polar orthorhombic (Pca21) ZrO2 with Ba on 3.12% of the cation sites and compensating vacancies on 1.56% of the O sites, clamped to the polar phase's (111) plane at +2% biaxial strain, in its own lowest orientation, one quasi-random Zr31BaO63 cell; DFT-LDA (remark: not checked against measurements); ΔE vs. polar Pca21 film: 0.0 meV per formula unit
antipolar Hf0.5Zr0.5O2, orthorhombic, SG 61 (Pbca), film constrained in plane to the (111) net of the polar phase, biaxially strained by +1%, own lowest-energy orientation, alloy modeled by one Hf16Zr16O64 SQS; GGA-PBEsol (remark: not checked against measurements); ΔE vs. polar Pca21 film: -9.4 meV per formula unit
tetragonal-phase HfO2 with space group P42/nmc, in-plane lattice fixed to the polar phase's (011) plane at -1% biaxial strain, most stable orientation of this phase; GGA-PBEsol (remark: the same calculation in r2SCAN+rVV10 missed its lab check; the tetragonal cell is distorted, and is tetragonal only on average); ΔE vs. polar Pca21 film: 57.2 meV per formula unit
polar orthorhombic (Pca21) ZrO2 with Al on 6.25% of the cation sites and compensating vacancies on 1.56% of the O sites, film constrained in plane to the (001) net of the polar phase, biaxially strained by -3%, own lowest-energy orientation, alloy modeled by one Zr30Al2O63 SQS; r2SCAN meta-GGA (remark: not checked against measurements); ΔE vs. polar Pca21 film: -52.1 meV per formula unit